orthorhombic MgCdZnTe3 (Imm2), (010) surface plane, 8.9 Å film by DFT-LDA → computed electronic band gap 1.85 eV